Simulation summary

compound & case & functional & result \\
\hline
gaseous [AlMe2Cl]2 & name: chlorodimethylaluminium dimer & ωB97X-D3(BJ) & Al–Al interatomic distance 3.207 Å; minimum Al-C distance 1.939 Å; minimum Al-Cl distance 2.302 Å \\
gaseous [(AlBr3)2]⁺ & doublet, cation of: aluminium tribromide dimer & ωB97X-D3(BJ) & Al–Al interatomic distance 3.043 Å; minimum Al-Br distance 2.185 Å \\